Calculated properties

the Bethe-Salpeter equation (on r²SCAN's bands) predicts that BaSrO2 (Fd-3m) (gap: G0W0) has a BSE binding energy of the lowest singlet exciton of 0.466 eV, an E(first bright exciton) − E(S_1) of 28 meV, a total oscillator strength density of the lowest-lying bright exciton of 0.61 per nm³, a f_osc (first bright exciton, optimal polarization) of 0.6 per nm³ and an exciton singlet–triplet splitting of 35.8 meV.
r2SCAN gives BaTh2GeNb2O12 (C2/c) an average volume per atom of 13.8 Å³ per atom.
r2SCAN predicts that Y2ScAlO (P4/mmm) has a magnetic moment of 0.00 Bohr magnetons per atom.
r2SCAN predicts that ReFe3Si4 (P4/mmm) has an average volume per atom of 11.0 Å³ per atom.
r²SCAN+rVV10 predicts that CsCuAuNbTe4 (Pna21) has a density of 6.33 g/cm³, an E_compound − E_competing phases of -3 meV atom⁻¹ and a cohesive energy of 3.76 eV per atom.
r²SCAN+rVV10 gives MgSb2(110) (I4122) a γ_surf of 0.54 J m-2.
r²SCAN+D4 predicts that TiBi (P4/nmm) has an average volume per atom of 24.6 Å³ per atom.
r2SCAN predicts that Sc2Ru3Si (P63/mmc) (remark: the magnetic order is undecided) has a magnetic moment of 0.30 Bohr magnetons per atom.